Within r2SCAN, the Sr-Pd-Zn compound Sr$_3$PdZn$_3$ in No. 12 is found to have an atomic volume of 28 Å3/atom.

Within r2SCAN, Y12SnSi4S28 in P1 is found to have an average volume of yttrium atoms by Bader partitioning of 14.6 Å³, an average volume of tin atoms by Bader partitioning of 13.8 Å³, an average volume of silicon atoms by Bader partitioning of 5.3 Å³ and an average volume of sulfur atoms by Bader partitioning of 26.9 Å³.

the La-Rh-Al compound La$_2$Rh$_2$Al in No. 71 was studied in r2SCAN, where its λ at the reflectance dip equals 480 nm and its reflectivity at the bottom of the spectral dip equals 46 %.

Within r2SCAN, Mg$_3$VO$_4$ (magnesium vanadium oxide) in No. 13 is found to have a mean-field ordering temperature of 726 K, a paramagnetic Curie temperature θ$_p$ of -759 K, a width of the magnon spectrum of 130 meV, a maximum magnon velocity v$_{max}$ of 51 km s⁻¹ and a lowest magnon velocity of 2.5 km s⁻¹.

Gd$_2$ThP$_3$ (gadolinium thorium phosphide) in No. 71 was studied in r2SCAN, where its Bader partial charge averaged over Gd sites equals 1.70 e, its Bader partial charge averaged over Th sites equals 2.00 e and its Bader partial charge averaged over P sites equals -1.80 e.

Within r2SCAN, Ca$_3$Ag$_7$Ge$_4$ (calcium silver germanide) in No. 12 is found to have an enthalpy of formation of -0.3 eV per atom.

Within r2SCAN+rVV10, AcPuTe$_2$ (actinium plutonium telluride) in No. 166 is found to have a shortest Pu–Te distance of 3.18 angstrom and a shortest Ac–Te distance of 3.33 angstrom.

Within r2SCAN+U, SnV$_6$O$_{12}$ (tin vanadium oxide) in No. 148 is found to have a density of states at the Fermi energy including spin-orbit interaction of 0.25 per eV per atom.

K$_2$MgZrMo$_4$O$_{16}$ in No. 12 was studied in r2SCAN, where its electron effective mass along the b axis equals 0.65 m0, its m$_n$* at 17° to the bc-plane normal equals 18 m0 and its conduction-band effective mass at 17° from the c axis equals 44 m0.

Within r2SCAN, the Ba-Zn-Ga compound Ba$_3$Zn$_2$Ga$_9$ in No. 71 is found to have a D(E$_F$) of 0.39 per eV per atom.

Within r2SCAN, RaPb$_2$AtF$_5$ in No. 129 is found to have a shortest Pb–F distance of 2.30 angstrom, a shortest Ra–F distance of 2.86 angstrom and a shortest Pb–At distance of 3.67 angstrom.

GdCuS$_2$ (gadolinium copper sulfide) in No. 14 was studied in r2SCAN, where its calculated band gap equals 1.5 eV.

the Fe-Co-Pt compound FeCo$_2$Pt in No. 119 was studied in r2SCAN, where its plasma frequency ω$_p$ equals 6.24 eV, its Fermi-surface rms average of v$_F$ equals 5.17 ×10⁵ m/s, its resistivity–mean free path product (ρλ) equals 8.22 ×10⁻¹⁶ Ω m², its lowest plasma frequency ω$_p$ equals 5.96 eV, its maximum plasma energy ħω_p equals 6.37 eV and its figure of merit ρλ along the optimal transport axis equals 7.39 ×10⁻¹⁶ Ω m².

Na$_2$CoSi$_4$O$_{10}$ in No. 2 was studied in r2SCAN+U, where its mean combined spin moment of each Co atom and the polarization it induces equals 3 Bohr magnetons.

the La-Ni-Ir compound La$_3$Ni$_2$Ir$_7$ in No. 166 was studied in r2SCAN, where its unscreened free-electron (Drude) plasma energy equals 2.93 eV, its smallest principal Drude plasma energy ħω_p equals 2.85 eV, its −Re(ε)/Im(ε) at a wavelength of 633 nm equals 0.29, its fraction of incident sunlight absorbed by an opaque specimen equals 35 %, its visible light transmission (VLT) through a 10 nm film equals 16 % and its hyperbolic bandwidth equals 0.00 eV.

Within r2SCAN+rVV10, Pt3Au3Te8 in R-3m is found to have a R at λ = 450 nm of 48 %, a R at λ = 550 nm of 44 %, a R at λ = 633 nm of 47 % and a R at λ = 650 nm of 48 %.

Within r2SCAN, the Ti-Ta-Rh compound Ti$_4$TaRh$_5$ in No. 123 is found to have a magnetic moment of 0.0 μB per atom.

Within r2SCAN+rVV10, ThI2Br2 in C2/m is found to have an enthalpy of formation of -1.6 eV per atom.

the Mo-Ni-Rh compound MoNi$_6$Rh in No. 69 was studied in r2SCAN, where its Bader partial charge averaged over Mo sites equals 0.83 e, its Bader partial charge averaged over Ni sites equals -0.07 e and its Bader partial charge averaged over Rh sites equals -0.41 e.

Within r2SCAN, Tl$_2$TiW$_3$O$_{12}$ (thallium titanium tungsten oxide) in No. 5 is found to have an effective hole mass along a direction 3° from the a axis of 2.0 m0, a hole eff. mass (b direction) of 6.2 m0 and a m$_h$* (3° from c*) of 17 m0.

BaSnOS in No. 57 was studied in r2SCAN+rVV10 shifted to the HSE06 gap, where its E$_{onset}$ (direct absorption, α = 1/μm) equals 3.59 eV, its calculated onset–gap separation (E$_{onset}$ − E$_{gap}$) equals 0.19 eV, its E$_{onset}$ (direct absorption, α = 10/μm) equals 3.68 eV, its direct optical absorption coefficient α at λ = 589 nm equals 0.00 per μm and its theoretical maximum power conversion efficiency of a 0.5 μm thick solar cell from direct absorption equals 1.0 %.

Rb$_2$PH in No. 62 was studied in r2SCAN+rVV10, where its c-axis hole effective mass equals 2.5 m0, its m$_h$* (∥ a) equals 2.6 m0 and its hole eff. mass (b direction) equals 32 m0.

Within r2SCAN, Sr$_6$SnO$_8$ (strontium tin oxide) in No. 225 is found to have a splitting of the top two valence bands of 0.00 eV.

Within r2SCAN+rVV10, C$_{16}$H$_{38}$I$_2$N$_4$O$_2$ in No. 2 is found to have a DOS effective mass m$_d$* of the conduction band of 14 m0, a N$_C$ (300 K) of 1.3e+21 cm⁻³, an energy separation between the two lowest conduction bands of 0.03 eV, a valence-band hole effective mass of 4.8 m0, a m$_{dh}$* of 9.3 m0 and a N$_v$ at room temperature of 7.1e+20 cm⁻³.